* ScInN2 [I41/amd], (001) surface, 6.8 Å film: LDA ionization potential (IP) 4.22 eV
* MgZnO2 [#166], (11-20) facet, 4.6 Å thick film: PBE ionization potential (IP) 4.35 eV
* CuPt-ordered InGaSb2, (11-20) facet, 8.9 Å thick film: LDA ionization potential (IP) 4.71 eV
* B4N3P [R-3m], sheet, 3 layers: PBE+D3 (remark: doubtful) ionization potential (IP) 5.76 eV
* BiSbSe3 [#160], 2D form, 1-layer slab: r2SCAN+D3(BJ) (remark: doubtful) ionization potential (IP) 5.81 eV
* alpha-germanium monotelluride [#160], (11-20) facet, 8.4 Å thick film: PBE ionization potential (IP) 4.75 eV
* RbAuS [Cmcm], (100) surface, 6.6 Å film: PBEsol+D3(BJ) ionization potential (IP) 4.49 eV
* silver gallate (AgGaO2) [#156], (11-20) facet, 6.4 Å thick film: PBE (remark: doubtful: the cells may differ in a second way, such as a distortion that only some of them made, so their differences needn't come from the stated change) ionization potential (IP) 6.20 eV
* Ga5P3As2 [#160], (11-20) facet, 4.0 Å thick film: PBE0 ionization potential (IP) 6.25 eV
* Ga2CO [R3m], (11-20) surface, 4.9 Å film: r2SCAN ionization potential (IP) 5.08 eV
* RbBSe3 [#14], (001) facet, 11.9 Å thick film: PBEsol ionization potential (IP) 4.70 eV
* Ga2AlAsSb2, (010) film, about 9 Å thick ({100} on the underlying tetragonal axes): HSE06@PBE ionization potential (IP) 4.97 eV
* Ge2TeSe, 2D form: vdW-DF-cx ionization potential (IP) 4.50 eV
* zinc-blende SiGe, (110) facet, 15.7 Å slab, dangling bonds saturated with H: r2SCAN ionization potential (IP) 4.54 eV
* In6Se3Te2S [#8], 2D form, 1-layer slab: revPBE+D3(BJ) (remark: doubtful) ionization potential (IP) 5.69 eV
* InAlO3 [#194], (10-10) facet, 5.6 Å thick film: r2SCAN ionization potential (IP) 6.22 eV